Computed values

| crystal | symmetry | system | method | result |
|---|---|---|---|---|
| C10H14O4Pt | #2 | (001)-plane biaxial strain: -1.6% | r2SCAN+rVV10 | effective mass of electrons 2.28 m_e |
| PtTe | P63/mmc | - | AM05 | ΔEf -0.21 eV per atom |
| Fe2NiB | I-4 | +1.5% uniaxial strain along [100] | PET-OMat-S (machine-learned potential) | cell volume per atom 9.6 A^3/atom |
| Cu5Ti | #216 | uniaxial [110] strain of +0.5% | HISS | calculated band gap 0.00 eV |